Q: What does r²SCAN give for In3Pt2NiY3 [P-62m]?
A: The mean Bader basin volume (Y) is 15.2 Å³, the mean Bader basin volume (Ni) is 17.7 Å³, the mean Bader basin volume (Pt) is 28.7 Å³ and the mean Bader basin volume (In) is 22.8 Å³.

Q: What does r2SCAN+rVV10 give for CrCsP2Se5S2 [C2]?
A: The mean electron effective mass is 4.20 electron masses.

Q: What does HSE06 give for TlLiRb2Te2 [Ibam]?
A: The calculated band gap is 1.72 eV.

Task: estimate the r²SCAN result for Y3Pt8In [R3m].
Answer: reflectance (450 nm) 59 %, reflectance (550 nm) 60 %, reflectance (633 nm) 54 % and reflectance (650 nm) 54 %

Q: What does r²SCAN give for LiErS2 [R-3m]?
A: The volume is 19.9 Å³ per atom.

Q: What does r2SCAN+SOC give for CaWO4 [Cmc21]?
A: The valence spin splitting is 0.00 meV, the conduction spin splitting is 110 meV and the conduction spin splitting coefficient α is 0.56 eV Å.

Q: What does r²SCAN give for KBaSiO4H [P21]?
A: The formation energy is -2.57 eV per atom.

Task: estimate the r2SCAN+U+rVV10 result for VTlCsCl6 [C2].
Answer: electrons per atom (filled shells, Cs 5p) 6.0, band centre from the valence band top (filled shells, Cs 5p) -6.90 eV, electrons per atom (filled shells, Tl 6s) 1.9, band centre from the valence band top (filled shells, Tl 6s) -3.19 eV, electrons per atom (filled shells, Tl 6p) 0.8 and electrons per atom (filled shells, V 3d) 3.3

Task: estimate the r²SCAN result for Zn6Ce2Ge3 [P-62m].
Answer: sunlight absorbed by an opaque piece 44 %, daylight through a 10 nm film 13 % and mean interband ε2 from 800 to 2500 nm 25

Q: What does r²SCAN give for AuPtMg2Sr [I4mm]?
A: The field gradient Vzz (Sr) is 4.73 ×10²¹ V/m², the field gradient's asymmetry (Sr) is 0.00, the quadrupole coupling size (Sr) is 34.9 MHz, the highest NQR line (Sr) is 5.81 MHz, the field gradient Vzz (Mg) is -0.89 ×10²¹ V/m² and the field gradient's asymmetry (Mg) is 0.07.

Q: What does r2SCAN+rVV10 give for Au3Bi4 [C2/m]?
A: The interband ε2 (3 eV) is 7.3 and the interband ε2 (5 eV) is 3.6.

Task: estimate the r²SCAN result for Fe2ScYGe2C [Cm].
Answer: log moment slope with log volume 1.07 and hydrostatic bulk modulus 114 GPa